Simulation summary

With DFT-HSE06, we obtain for LiLaYC3O9F (P3m1, #156) (remark: doubtful: it includes the strain energy of another functional's geometry) a LiLa2C3O9F–LiY2C3O9F mixing energy (P-6m2 endmembers as reference) of 3.526 meV per atom.